formula & system & method & Bader effective charge of zirconium in the ground state [e] & final-state Bader charge of Zr, including the core-hole charge [e] \\
\hline
hydroxyl-covered monoclinic ZrO$_2$($\bar{1}$11) with a bridging OH density of 4.5 × 10¹⁴ cm⁻² & surface Zr atom (bonded to 6 O, and to C of the adsorbate; 1.6 Å below the adsorbate-free surface's top heavy atom) beside intact adsorbed hexafluorobutadiene, adsorption density 0.75 nm⁻² & r²SCAN on r²SCAN+rVV10 geometries & 2.58 & 2.61 \\